DFT results

crystal  case  theory  remark  Bader charge of F (ground state) [e]
clean m-HfO2(-111)  F atom (bonded to Xe, and to Hf of the surface) of intact adsorbed XeF2, coverage 0.76 per nm²  r2SCAN on r2SCAN+rVV10 geometries  at best metastable, as a reacted form is lower  -0.67